Simulation summary

RbK3Ag2Bi2 (Pm)
functional: r²SCAN+rVV10 shifted to the HSE06 gap
refractive index at long wavelengths: 2.84
electronic permittivity: 8.04
refractive index at 589 nm: 4.32
birefringence at long wavelengths: 0.604
birefringence at 589 nm: 1.540
onset of direct absorption at 1 per μm: 1.82 eV

MgV$_2$O$_6$ (magnesium metavanadate) (C2/m)
functional: r²SCAN shifted to the HSE06 gap
refractive index at long wavelengths: 2.04
electronic permittivity: 4.16
refractive index at 589 nm: 2.11
birefringence at long wavelengths: 0.132
birefringence at 589 nm: 0.138
Abbe number: 21

SrPb2Br6·5H2O (C2/c)
functional: r²SCAN shifted to the HSE06 gap
refractive index at long wavelengths: 1.95
electronic permittivity: 3.79
refractive index at 589 nm: 2.01
birefringence at long wavelengths: 0.028
birefringence at 589 nm: 0.034
Abbe number: 20

brannerite-type zinc metavanadate
functional: r²SCAN shifted to the HSE06 gap
refractive index at long wavelengths: 2.30
electronic permittivity: 5.31
refractive index at 589 nm: 2.41
birefringence at long wavelengths: 0.223
birefringence at 589 nm: 0.256
Abbe number: 17

Fr$_2$TlYI$_6$ (Fm-3m)
functional: r²SCAN+rVV10 shifted to the HSE06 gap
refractive index at long wavelengths: 1.98
electronic permittivity: 3.91
refractive index at 589 nm: 2.06
Abbe number: 16
onset of direct absorption at 1 per μm: 3.97 eV
calculated onset above band gap: 0.22 eV

RaCoCm2S5 (I4/mcm)
functional: r²SCAN shifted to the HSE06 gap
refractive index at long wavelengths: 2.57
electronic permittivity: 6.61
refractive index at 589 nm: 2.84
birefringence at long wavelengths: 0.052
birefringence at 589 nm: 0.216
onset of direct absorption at 1 per μm: 2.27 eV

CsRbGeTeS$_2$ (C2/m)
functional: r²SCAN+rVV10 shifted to the HSE06 gap
refractive index at long wavelengths: 2.03
electronic permittivity: 4.14
refractive index at 589 nm: 2.14
birefringence at long wavelengths: 0.222
birefringence at 589 nm: 0.299
onset of direct absorption at 1 per μm: 2.84 eV

Cs2LiTiF6 (C2/m)
functional: r²SCAN+U shifted to the HSE06 gap
refractive index at long wavelengths: 1.50
electronic permittivity: 2.26
refractive index at 589 nm: 1.51
birefringence at long wavelengths: 0.014
birefringence at 589 nm: 0.015
Abbe number: 75

CaPd3Ti4O12 (Im-3)
functional: r²SCAN shifted to the HSE06 gap
refractive index at long wavelengths: 2.65
electronic permittivity: 7.02
refractive index at 589 nm: 2.97
onset of direct absorption at 1 per μm: 2.22 eV
calculated onset above band gap: 0.08 eV
onset of direct absorption at 10 per μm: 2.48 eV

BeIn$_2$Br$_4$ (P2$_1$/m)
functional: r²SCAN+rVV10 shifted to the HSE06 gap
refractive index at long wavelengths: 2.18
electronic permittivity: 4.74
refractive index at 589 nm: 2.30
birefringence at long wavelengths: 0.045
birefringence at 589 nm: 0.048
Abbe number: 13

Ba4Se3S (Cmmm)
functional: r²SCAN+rVV10 shifted to the HSE06 gap
refractive index at long wavelengths: 2.17
electronic permittivity: 4.71
refractive index at 589 nm: 2.29
birefringence at long wavelengths: 0.001
birefringence at 589 nm: 0.001
Abbe number: 11

Ba$_4$Ti$_{11}$O$_{26}$ (P1)
functional: r²SCAN shifted to the HSE06 gap
refractive index at long wavelengths: 2.14
electronic permittivity: 4.57
refractive index at 589 nm: 2.20
birefringence at long wavelengths: 0.066
birefringence at 589 nm: 0.072
Abbe number: 24

Ca$_2$FeTeO$_6$ (P-1)
functional: r²SCAN+U shifted to the HSE06 gap
refractive index at long wavelengths: 1.97
electronic permittivity: 3.86
refractive index at 589 nm: 2.02
birefringence at long wavelengths: 0.025
birefringence at 589 nm: 0.033
onset of direct absorption at 1 per μm: 3.28 eV

K$_2$Ac$_2$Ti$_3$O$_{10}$ (I4/mmm)
functional: r²SCAN shifted to the HSE06 gap
refractive index at long wavelengths: 2.08
electronic permittivity: 4.31
refractive index at 589 nm: 2.13
birefringence at long wavelengths: 0.048
birefringence at 589 nm: 0.045
Abbe number: 27

TbDyNBrCl$_2$ (C2/m)
functional: r²SCAN+rVV10 shifted to the HSE06 gap
refractive index at long wavelengths: 2.05
electronic permittivity: 4.19
refractive index at 589 nm: 2.10
birefringence at long wavelengths: 0.053
birefringence at 589 nm: 0.062
Abbe number: 26

BaEu$_2$F$_8$ (C2/m)
functional: r²SCAN shifted to the HSE06 gap
refractive index at long wavelengths: 1.52
electronic permittivity: 2.31
refractive index at 589 nm: 1.53
birefringence at long wavelengths: 0.022
birefringence at 589 nm: 0.022
Abbe number: 110

Cs$_2$RbYCl$_6$ (Pmmn)
functional: r²SCAN+rVV10 shifted to the HSE06 gap
refractive index at long wavelengths: 1.60
electronic permittivity: 2.56
refractive index at 589 nm: 1.62
birefringence at long wavelengths: 0.002
birefringence at 589 nm: 0.002
Abbe number: 44

BaCaSe2 (R3m)
functional: r²SCAN+rVV10 shifted to the HSE06 gap
refractive index at long wavelengths: 2.25
electronic permittivity: 5.04
refractive index at 589 nm: 2.37
birefringence at long wavelengths: 0.075
birefringence at 589 nm: 0.103
Abbe number: 13

TlGa$_2$Cl$_8$ (C2/m)
functional: r²SCAN+rVV10 shifted to the HSE06 gap
refractive index at long wavelengths: 2.18
electronic permittivity: 4.76
refractive index at 589 nm: 2.25
birefringence at long wavelengths: 0.433
birefringence at 589 nm: 0.614
onset of direct absorption at 1 per μm: 0.96 eV

Na$_2$LiAgCl$_4$ (Imma)
functional: r²SCAN shifted to the HSE06 gap
refractive index at long wavelengths: 1.71
electronic permittivity: 2.92
refractive index at 589 nm: 1.73
birefringence at long wavelengths: 0.002
birefringence at 589 nm: 0.003
Abbe number: 44

C$_4$H$_9$Br$_2$NO$_2$ (P2$_1$2$_1$2$_1$)
functional: r²SCAN+rVV10 shifted to the HSE06 gap
refractive index at long wavelengths: 1.63
electronic permittivity: 2.65
refractive index at 589 nm: 1.65
birefringence at long wavelengths: 0.033
birefringence at 589 nm: 0.035
Abbe number: 47

SmPS$_4$ (I4$_1$/acd)
functional: r²SCAN shifted to the HSE06 gap
refractive index at long wavelengths: 2.34
electronic permittivity: 5.49
refractive index at 589 nm: 2.45
birefringence at long wavelengths: 0.042
birefringence at 589 nm: 0.049
Abbe number: 16

La$_6$CoSn$_2$S$_{14}$ (P3)
functional: r²SCAN shifted to the HSE06 gap
refractive index at long wavelengths: 2.39
electronic permittivity: 5.69
refractive index at 589 nm: 2.48
birefringence at long wavelengths: 0.010
birefringence at 589 nm: 0.008
Abbe number: 20

Bi$_2$TiO$_5$ (Cmc2$_1$)
functional: r²SCAN shifted to the HSE06 gap
refractive index at long wavelengths: 2.21
electronic permittivity: 4.89
refractive index at 589 nm: 2.29
birefringence at long wavelengths: 0.023
birefringence at 589 nm: 0.031
Abbe number: 23